InSbSeTe2 [C2/m]; HSE06+D3(BJ); atomic volume 28.3 Å3/atom
Al1 B1 Ga2 Sb4 [R3m]; r2SCAN+D3(BJ); mean density of states in a window of roughly ±0.2 eV centred on E$_{F}$ 0.031 states/eV per atom